DFT results

Ba2MgAs2 (Cmc21) by r2SCAN+rVV10 -> bulk-to-shear modulus ratio 1.66, longitudinal wave velocity 3.88 km s⁻¹, S-wave velocity VS 2.24 km s⁻¹, mean sound velocity vm 2.49 km s⁻¹, Debye characteristic temperature 233 K, glass limit of κ_lat 0.46 W/(m·K)
MoRh2Al8 (Immm) by DFT-r2SCAN (remark: metallic, and in good metals electrons carry most of the heat) -> bulk-to-shear modulus ratio 1.59, longitudinal wave velocity 7.23 km s⁻¹, S-wave velocity VS 4.23 km s⁻¹, mean sound velocity vm 4.69 km s⁻¹, Debye characteristic temperature 566 K, glass limit of κ_lat 1.4 W/(m·K)